DFT results

1. Ga3AlO6 (Cm): HSE06 (remark: doubtful: it includes the strain energy of another functional's geometry) energy of mixing from Ga2O3 and Al2O3 in the C2/m structure 14.07 meV/atom